* HfO4Zr (#7), Sc_Hf defect, polar orthorhombic phase, Hf and Zr in alternate (001) planes, charge 0, spin 1/2, about C1 symmetry, nucleus: Hf with 7 O at 2.03 to 2.25 Å, 2.25 Å from the atom with the most spin: r²SCAN on HSE06 geometries (remark: a lower, rearranged state exists) spin-up minus spin-down electron count in the atom's Voronoi cell -0.012 electrons